[PET-MAD-S 1.6+D3(BJ) (machine-learned potential)] IrSeF [P3m1]: volume = 16.7 Å³ per atom
[HSE06] cerium zirconium sulfide CeZrS4 [P4/mmm], superlattice period 1 + 1: onset of strong absorption (10 per μm) = 2.116 eV, reflectance at 589 nm = 40.24 %, refractive index at 589 nm = 4.425, extinction coefficient at 589 nm = 0.431, refractive index at 193 nm = 1.906, extinction coefficient at 193 nm = 1.823
[LDA] anti-CdI2-type dititanium oxide (remark: doubtful: it includes the strain energy of another functional's geometry): energy of formation = -2.11 eV per atom
[PBEsol] zinc carbide Zn2C3 [C2/m]: energy of formation = 0.65 eV per atom
[r2SCAN+D3(BJ)] ordered InAl0.5Ga0.5Se3 [R3m], superlattice period 1 + 1: mean electron mass = 0.16 electron masses
[HSE06] scandium zirconium phosphide ScZr3P2 [I4mm]: energy of formation = -1.14 eV per atom
[HSE06] ordered Hf0.5Ti0.5In0.5Al0.25Ga0.25 [Pmm2], superlattice period 2 + 2: calculated band gap = 0.00 eV
[LDA] ordered Zn0.5Cd0.5SbP [Pm], superlattice period 1 + 1: density of states within about 0.4 eV of the Fermi level = 0.330 states/eV per atom
[MACE-MPA-0 (machine-learned potential)] Ga3AsSb2 [F222]: energy of formation = 0.02 eV per atom
[PET-OMat-S (machine-learned potential)] Y-Cu-Ni-In compound YCu2Ni2In [P-4m2], superlattice period 2 + 2: energy of formation = -0.32 eV per atom
[r2SCAN] ordered Hf0.5Ti0.5W2N [P2_1/m], superlattice period 2 + 2: mean distance from Hf to its 5 nearest neighbours = 2.251 Å, mean distance from Ti to its 5 nearest neighbours = 2.195 Å
[PBEsol] Ta2MoWN2 [P4mm], 1 + 1 superlattice: energy of formation = -0.88 eV per atom